Al7P2As3Sb2 (R3m)
functional: GGA-PBEsol
me*: 0.34 m0

NaAu3TiS4 (P-43m)
functional: TASK
me*: 0.27 m0

YAlO2S (P4mm)
functional: LMBJ
me*: 0.56 m0

Ca6SnO8 (Fm-3m)
functional: r2SCAN meta-GGA
me*: 0.41 m0

MgCd2SSe2 (Immm)
functional: mTASK
me*: 0.27 m0

RaTiO3 (Pm-3m)
functional: r2SCAN+D3(BJ)-ATM
remark: doubtful
me*: 0.68 m0

Ca6GeO8 (Fm-3m)
functional: GGA-PBEsol
me*: 0.41 m0

RbClF2 (R-3m)
functional: MS1
me*: 1.36 m0

Ga5PAs4 (I-4)
functional: optB88-vdW
me*: 0.03 m0

Pb2Cd2S3Te (Pm)
functional: GGA-PBEsol
me*: 0.26 m0

NaLiGa2Te4 (I-4)
functional: DFT-LDA
remark: doubtful
me*: 0.51 m0

Ba3SrPb2S8 (C2)
functional: GGA-PBEsol
me*: 0.62 m0

CsZnScF6 (P312)
functional: DFT-LDA
me*: 0.63 m0

Mg2CdTe2Se (Cmc21)
functional: GGA-PBEsol
me*: 0.15 m0

KNaHgTe2 (I-4m2)
functional: MS2
me*: 0.10 m0

Hf3S4Se2 (Cm)
functional: vdW-DF-cx
remark: doubtful
me*: 0.54 m0

Ag4TiTeS3 (Cm)
functional: GGA-PBEsol
remark: doubtful
me*: 1.06 m0

ordered MgSe0.6Te0.4 (Imm2)
functional: TASK
me*: 0.41 m0

PbZn3Se2Te2 (R3m)
functional: SCAN+rVV10
me*: 0.51 m0

NaO3At (R3c)
functional: TASK
me*: 0.37 m0

Pb3Ga3Ge2SbO14 (P321)
functional: r2SCAN meta-GGA
me*: 0.51 m0

Ca2PCl (R-3m)
functional: GLLB-SC
me*: 0.50 m0

AlB4N5 (I-4)
functional: rSCAN
me*: 0.41 m0

Cs2Sn2Br3Cl2I (Amm2)
functional: EV93
me*: 0.23 m0